First-principles data

We ran LDA + Kubo-Greenwood on PBEsol geometries on randomly placed In atoms on Ru sites in Ru (space group P63/mmc) (12.0 per 100 lattice sites, atoms at rest, averaged over directions) and found that its residual electrical resistivity is 77.3 uOhm cm and its specific residual resistivity of the defects ρ0/c is 6.5 μΩ cm per % of sites.

When a random distribution of P on the Al sublattice of cubic ruthenium aluminide (space group Pm-3m) (12% of Al sites, equivalent to 6.1 per 100 total lattice sites, no thermal vibrations, isotropic average) is calculated with r2SCAN + Kubo-Greenwood on PBEsol geometries, the residual electrical resistivity is 10.2 uOhm cm and the specific residual resistivity of the defects ρ0/c is 1.7 μΩ cm per % of sites.

We ran r2SCAN + Kubo-Greenwood on PBEsol geometries on the amorphous phase of Ru30Al45N25 (quenched from the liquid, stationary atoms) (remark: this method missed its lab check on glasses; the true value may be far higher, owing to localization; its elements have begun to separate, so it may depend on the cell's size; not fully relaxed; a learned potential made the glass) and found that its residual electrical resistivity is 463 uOhm cm.

We ran LDA + Kubo-Greenwood on PBEsol geometries on a random distribution of Si on the Al sublattice of cubic rhodium aluminide (space group Pm-3m) (24% of Al sites, equivalent to 11.8 per 100 total lattice sites, no thermal vibrations, isotropic average) (remark: over 15% unsure, as the sampled cells differ; the extrapolation to zero broadening is over 20% unsure; a cell changed shape, which a film might not allow) and found that its residual electrical resistivity is 12.3 uOhm cm and its specific residual resistivity of the defects ρ0/c is 1.0 μΩ cm per % of sites.

When randomly placed Ta atoms on Al sites in Al (space group Fm-3m) (5.8 per 100 lattice sites, atoms at rest, averaged over directions) is calculated with PBEsol + Kubo-Greenwood, the residual electrical resistivity is 39.2 uOhm cm and the specific residual resistivity of the defects ρ0/c is 6.8 μΩ cm per % of sites.

We ran PBEsol + Kubo-Greenwood on antisite disorder in PtAl2 (space group Fm-3m) (long-range order parameter 0.74, where 1 is ordered and 0 random, atoms at rest, averaged over directions) (remark: not checked against measurements; spin-orbit coupling, which is left out, would probably raise it) and found that its residual electrical resistivity is 42.4 uOhm cm.

When randomly placed Mg atoms on Al sites in NiAl (space group Pm-3m) (6.1 per 100 lattice sites, or 12% of the Al sites, atoms at rest, averaged over directions) is calculated with r2SCAN + Kubo-Greenwood on PBEsol geometries, the residual electrical resistivity is 4.0 uOhm cm and the specific residual resistivity of the defects ρ0/c is 0.65 μΩ cm per % of sites.

We ran LDA + Kubo-Greenwood on PBEsol geometries on a random distribution of Ru on the Ni sublattice of orthorhombic nickel monosilicide (space group Pnma) (6% of Ni sites, equivalent to 3.1 per 100 total lattice sites, no thermal vibrations, isotropic average) and found that its residual electrical resistivity is 30.5 uOhm cm and its specific residual resistivity of the defects ρ0/c is 9.8 μΩ cm per % of sites.